Calculated properties

Task: estimate the HSE06 result for the (10-14) ilmenite-type zinc metastannate surface (outermost layer O, subsurface 2 O, from the bulk band edges).
Answer: EA 5.28 eV

Q: What does r2SCAN give for the (010) PS5Sc6 surface [C2/m] (outermost layer Sc2S2, subsurface Sc2PS)?
A: The WF is 2.83 eV.

Q: What does r2SCAN give for the (001) inverse spinel copper(II) gallate surface [Imma] (outermost layer half a plane of Ga, subsurface 2 O)?
A: The onset of empty surface states below the bulk CB edge is 0.32 eV and the isotropic surface stress f (tensile positive) is -0.3 N/m.

Q: What does r2SCAN give for the (112) surface of TmZnSn2 [P4/nmm] (ending in Sn over Tm2Zn2Sn2)?
A: The WF is 4.09 eV.